Formula  System  Theory  Remark  Preferred charge state for a Fermi level at the valence band top of amorphous InGaZnO₄ [e]  q(E_F = E_CBM), a-InGaZnO₄ [e]
magnesium substituting for gallium near the interface of amorphous SiO₂ on amorphous InGaZnO₄  2.7 Å from interface 1 on the amorphous InGaZnO₄ side  HISS  one site in one model; shallow levels aren't counted  1  -1